{"formula": "α-beryllium oxide", "case": "Hf at the Be position, charge +2", "xc": "DFT-PBEsol", "distance between Hf and its 3 nearest O neighbours [angstrom]": 1.90, "d(Hf–O) for the 4th nearest O atom [angstrom]": 1.94}
{"formula": "β-gallium oxide", "sg": "C2/m", "case": "Hf at the Ga position, octahedral Ga site, charge +1", "xc": "DFT-HSE06", "d(Hf–O) for the 5th–6th nearest O atoms [angstrom]": 2.14, "radial spring constant between hafnium and the 5th to 6th closest oxygen atoms [eV/Å²]": 4.1}